First-principles data

At the mBEEF level, Pd2Te3 (space group No. 166) shows a density of states within about 0.4 eV of the Fermi energy of 0.541 states/eV per atom.
At the HSE06 level, a neutral nickel vacancy (4-fold site) in AgNi5Te8 (space group No. 119) (28 atoms per supercell) shows a density of states within about 0.4 eV of the Fermi energy of 0.482 states/eV per atom.
At the r²SCAN level, Lu substituting for La (12-fold site) in La3PdCu3 (space group C2) (1 in 15) shows a density of states within about 0.4 eV of the Fermi energy of 0.769 states/eV per atom.
At the HSE06 level, MnFe3Co2Ni4 (space group Pmm2) (remark: doubtful: it relaxed to a cell whose proportions differ from the given one's by over 8%) shows a density of states within about 0.4 eV of the Fermi energy of 0.297 states/eV per atom, a degree of spin polarisation around E_F of -30.05 %, a maximum spin magnetic moment on a single atom of 3.989 Bohr magnetons and an energy relative to the composition-weighted average of MnFe5Ni4 and MnCo5Ni4 in their Pmmm forms of -20.15 meV per atom.
According to GGA-PBEsol, LaVO3 (space group No. 167) (remark: not the ground state) has a density of states within about 0.4 eV of the Fermi energy of 0.496 states/eV per atom, a degree of spin polarisation around E_F of 81.85 % and a maximum spin magnetic moment on a single atom of 1.484 Bohr magnetons. In the lab, LaVO3 (distorted perovskite) shows an ordered moment of 1.3 μB (for V, 4.2 K, neutron diffraction).
At the GGA-PBEsol level, SrAg2 (space group C2/c) shows a density of states within about 0.4 eV of the Fermi energy of 0.390 states/eV per atom.
At the GGA-PBEsol level, a neutral tantalum vacancy in TaRhNi4 (space group No. 216) (24 atoms per supercell) shows a density of states within about 0.4 eV of the Fermi energy of 1.518 states/eV per atom, a total spin magnetic moment of the cell of 0.011 Bohr magnetons and a maximum spin magnetic moment on a single atom of 0.001 Bohr magnetons.
At the HSE06 level, a neutral titanium vacancy in HfWTi2O8 (space group No. 21) (36 atoms per supercell) shows a density of states within about 0.4 eV of the Fermi energy of 0.022 states/eV per atom, a degree of spin polarisation around E_F of 61.81 %, a total spin magnetic moment of the cell of 2 Bohr magnetons and a maximum spin magnetic moment on a single atom of 0.601 Bohr magnetons.
According to HSE12s, Sc2Co3Pt (space group No. 166) has a density of states within about 0.4 eV of the Fermi energy of 0.419 states/eV per atom, a degree of spin polarisation around E_F of -14.33 % and a maximum spin magnetic moment on a single atom of 2.027 Bohr magnetons.
At the r²SCAN level, a ruthenium atom occupying a titanium lattice site in TiAu4 (space group No. 12) (1 in every 6 substituted) (remark: doubtful: two programs disagree under PBEsol) shows a density of states within about 0.4 eV of the Fermi energy of 0.528 states/eV per atom, a total spin magnetic moment of the cell of 4.106 Bohr magnetons and a maximum spin magnetic moment on a single atom of 2.205 Bohr magnetons.
According to HSE06, a neutral magnesium-on-barium antisite defect in BaSrMg2Si2 (space group No. 99) (24 atoms per supercell) has a density of states within about 0.4 eV of the Fermi energy of 0.080 states/eV per atom.
At the rVV10 level, a silicon atom occupying a gallium lattice site (14-fold site) in ScCoGa3 (space group No. 221) (1 in every 18 substituted) shows a density of states within about 0.4 eV of the Fermi energy of 0.502 states/eV per atom.
According to r2SCAN+rVV10, a chromium atom occupying a platinum lattice site (next to 6 Te) in VPt3Se6Te2 (space group No. 164) (1 in every 9 substituted) has a density of states within about 0.4 eV of the Fermi energy of 0.360 states/eV per atom, a degree of spin polarisation around E_F of 56.48 %, a total spin magnetic moment of the cell of 6.664 Bohr magnetons and a maximum spin magnetic moment on a single atom of 3.048 Bohr magnetons.
At the LDA level, HfTi3C2N2 (space group No. 123) shows a density of states within about 0.4 eV of the Fermi energy of 0.316 states/eV per atom.
According to SCAN, Co2HfSi2 (space group No. 139) has a density of states within about 0.4 eV of the Fermi energy of 0.455 states/eV per atom.
According to r²SCAN, a copper atom occupying a platinum lattice site in HfRuPtSi2 (space group No. 119) (1 in every 5 substituted) has a density of states within about 0.4 eV of the Fermi energy of 0.381 states/eV per atom.
At the GGA-PBEsol level, a neutral V vacancy in K2VFCl4 (space group P4/mmm) (32-atom cell) shows a density of states within about 0.4 eV of the Fermi energy of 0.435 states/eV per atom, a degree of spin polarisation around E_F of 67.35 %, a total spin magnetic moment of the cell of 3.011 Bohr magnetons and a maximum spin magnetic moment on a single atom of 0.814 Bohr magnetons.
According to GGA-PBEsol, Hf2Cu2GeSiBiSb (space group No. 24) has a density of states within about 0.4 eV of the Fermi energy of 0.268 states/eV per atom and an energy relative to the composition-weighted average of Hf2Cu2GeSiSb2 and Hf2Cu2GeSiBi2 in their P-4m2 forms of 3.585 meV per atom.
At the HSE12s level, Sr2MnCu3As4 (space group No. 115) (remark: not the ground state) shows a density of states within about 0.4 eV of the Fermi energy of 0.122 states/eV per atom, a degree of spin polarisation around E_F of 20.00 % and a maximum spin magnetic moment on a single atom of 4.575 Bohr magnetons.
According to HISS+SOC, Ti substituting for Sc (12-fold site) in Sc5Pd4Si6 (space group C2/m) (1 in 10) has a density of states within about 0.4 eV of the Fermi energy of 0.210 states/eV per atom.
At the r2SCAN+D3(BJ) level, CdCuSi2P4 (space group I-4) shows a density of states within about 0.4 eV of the Fermi energy of 0.447 states/eV per atom and an energy relative to the composition-weighted average of CuSiP2 and CdSiP2 in their I-42d forms of 39.22 meV per atom.
At the r²SCAN level, a neutral aluminum-on-titanium antisite defect in TiRu2Al (space group No. 123) (32 atoms per supercell) shows a density of states within about 0.4 eV of the Fermi energy of 0.615 states/eV per atom.
According to HSE06, a neutral tantalum-on-ruthenium antisite defect (next to 8 Ru and 4 Ti) in TiTaRu6 (space group No. 123) (32 atoms per supercell) has a density of states within about 0.4 eV of the Fermi energy of 0.778 states/eV per atom.
At the r²SCAN level, a neutral lanthanum vacancy in LaAu2Ge2 (space group No. 129) (40 atoms per supercell) shows a density of states within about 0.4 eV of the Fermi energy of 0.377 states/eV per atom.
At the AM05 level, a titanium atom occupying a tungsten lattice site (site 3 of 5) in V2W5C2N5 (space group No. 156) (20% Ti-doped) shows a density of states within about 0.4 eV of the Fermi energy of 0.440 states/eV per atom.
According to r²SCAN, Hf substituting for Mn in Heusler Co2MnGa (space group Fm-3m) (25% Hf) has a density of states within about 0.4 eV of the Fermi energy of 0.687 states/eV per atom, a degree of spin polarisation around E_F of 10.16 %, a total spin magnetic moment of the cell of 14.14 Bohr magnetons and a maximum spin magnetic moment on a single atom of 3.170 Bohr magnetons.
According to SG4, a palladium atom occupying a copper lattice site (site 3 of 3) in Y4CoCu3 (space group No. 25) (1 in every 12 substituted) has a density of states within about 0.4 eV of the Fermi energy of 0.841 states/eV per atom.
According to r2SCAN+SOC, Ba substituting for Sr in SrIrRh2Ga4 (space group R-3m) (1 in 4) has a density of states within about 0.4 eV of the Fermi energy of 0.383 states/eV per atom.
According to HISS, SrCaIr2Si2 (space group P4mm) has a density of states within about 0.4 eV of the Fermi energy of 0.378 states/eV per atom.
At the r2SCAN-L level, Pd2In3 (space group No. 164) (remark: doubtful) shows a density of states within about 0.4 eV of the Fermi energy of 0.322 states/eV per atom.
At the GGA-PBEsol level, LaTiAlGe2 (space group No. 119) shows a density of states within about 0.4 eV of the Fermi energy of 0.756 states/eV per atom.
At the HSE03 level, YTe2 (space group No. 129) (remark: doubtful) shows a density of states within about 0.4 eV of the Fermi energy of 0.123 states/eV per atom.